DFT results

YWFe6Co5 in Imm2; r2SCAN+SOC; magnetic anisotropy constant 1.05 MJ/m³; magnetic anisotropy energy 0.10 meV per magnetic atom; magnetic anisotropy field 1.6 T; magnetic hardness parameter 0.71; bound on the energy product 513 kJ/m³